According to DFT (r2SCAN), La6RuAu2O (space group P2_1/c) has a computed band gap of 0.00 eV. At the DFT (r2SCAN) level, LiMnIn4S8 (space group Cm) shows an electrons per atom (filled shells, Mn 3d) of 5.2, a band centre from the Fermi level (filled shells, Mn 3d) of -3.44 eV, an electrons per atom (filled shells, In 5s) of 0.9, a band centre from the Fermi level (filled shells, In 5s) of -6.64 eV, an electrons per atom (filled shells, In 5p) of 1.5 and an electrons per atom (filled shells, S 3p) of 4.7. At the r2SCAN+rVV10 level, FeZrTe2 (space group Pmna) shows a sizes of spin moments (with spin-orbit coupling, Fe) of 2.72 μB and a sizes of spin moments (with spin-orbit coupling, Zr) of 0.30 μB. At the DFT (r2SCAN) level, Hf6NbIr5 (space group Cmmm) shows a mean interband ε2 from 800 to 2500 nm of 37. According to DFT (r2SCAN), MgPt3(SO4)6 (space group R3) has a cohesive energy with spin-orbit coupling of 4.25 eV/atom. According to DFT (r2SCAN), ScTiRhPt (space group F-43m) has a formation energy of -0.95 eV per atom. At the DFT (r2SCAN) level, VCrCoIr (space group Pmmm) shows a states at the Fermi level of 0.68 per eV per atom. At the r2SCAN shifted to the HSE06 gap level, Cs2HgZnF6 (space group Fm-3m) shows a refractive index at long wavelengths of 1.64, an electronic permittivity of 2.70, a refractive index at 589 nm of 1.66, a Abbe number of 45, an onset of direct absorption at 1 per μm of 4.98 eV and a computed onset above band gap of 1.22 eV.